crystal, symmetry, system, method, remark, result
SrCa2YPd intermetallic, P4/mmm, "neutral native Sr interstitial (Sr_i), 30-atom cell", HSEsol, -, electronic density of states near the Fermi level (within about 0.4 eV) 0.824 states/eV per atom
Hf3Co7Ni2, C2/m, "neutral Hf vacancy (20-fold site), 36-atom cell", DFT (r2SCAN), -, electronic density of states near the Fermi level (within about 0.4 eV) 0.937 states/eV per atom; degree of spin polarisation around EF -49.30 %; net magnetic moment of the simulation cell (spin only) 26.83 μ_B; largest local spin magnetic moment μ_spin 1.603 μ_B
CaMgY2Au4 intermetallic, R-3m, "Ti dopant on a Ca site (Ti_Ca), 1 in 4", DFT (r2SCAN), -, electronic density of states near the Fermi level (within about 0.4 eV) 0.540 states/eV per atom
YPt2Ge2 (yttrium platinum germanide), Cmme, -, BEEF-vdW, -, electronic density of states near the Fermi level (within about 0.4 eV) 0.509 states/eV per atom
Hf2TiC3 (hafnium titanium carbide), P-3m1, "neutral Hf antisite on the Ti site (Hf_Ti), 48-atom cell", BEEF-vdW, -, electronic density of states near the Fermi level (within about 0.4 eV) 0.156 states/eV per atom
Hf6O (hafnium oxide), R-3, "vanadium dopant on a Hf site, 1 in 24", BLYP, -, electronic density of states near the Fermi level (within about 0.4 eV) 0.699 states/eV per atom
Cu3AsSe4, I-42m, "vanadium dopant on a Cu site (site 2 of 2), 16.7% V", DFT (r2SCAN), "doubtful: the average over energy may be far from the value at the Fermi level itself, and can even change the other way", electronic density of states near the Fermi level (within about 0.4 eV) 0.325 states/eV per atom
Y3Rh2NiIn3 intermetallic, P31m, "Sc dopant on an Y site (Sc_Y), 1 in 9", DFT (r2SCAN), -, electronic density of states near the Fermi level (within about 0.4 eV) 0.615 states/eV per atom
Cr3Si-type Mo3Pt, -, "Zn dopant on a Mo site (Zn_Mo), 1 in 24", DFT (PBEsol), -, electronic density of states near the Fermi level (within about 0.4 eV) 0.952 states/eV per atom
Ba3Pt4Sn4 intermetallic, I-42m, -, r2SCAN+SOC, -, electronic density of states near the Fermi level (within about 0.4 eV) 0.585 states/eV per atom
La3Ga3Al intermetallic, P-1, "Gd dopant on a La site (Gd_La) (next to 4 Al and 7 Ga), 1 in 12", DFT (PBEsol), -, electronic density of states near the Fermi level (within about 0.4 eV) 0.660 states/eV per atom; degree of spin polarisation around EF -5.76 %; net magnetic moment of the simulation cell (spin only) 7.279 μ_B; largest local spin magnetic moment μ_spin 7.061 μ_B
TiIrRhGa intermetallic, I-4m2, "W dopant on a Ti site (W_Ti), 1 in 8", SG4, -, electronic density of states near the Fermi level (within about 0.4 eV) 0.366 states/eV per atom
Cu2HgSnSe2Te2, Fmm2, -, DFT (PBEsol), -, electronic density of states near the Fermi level (within about 0.4 eV) 0.185 states/eV per atom
W4AlSe8 (tungsten aluminum selenide), F-43m, -, DFT (PBEsol), -, electronic density of states near the Fermi level (within about 0.4 eV) 0.558 states/eV per atom
Ba2V5O9 (barium vanadium oxide), P4/mmm, "P dopant on an O site (P_O) (site 4 of 4), 1 in 18", SG4, -, electronic density of states near the Fermi level (within about 0.4 eV) 0.415 states/eV per atom
palladium (Pd), -, "Pt on a lattice site (Pt_Pd), 1 in 27", DFT (r2SCAN), -, electronic density of states near the Fermi level (within about 0.4 eV) 1.735 states/eV per atom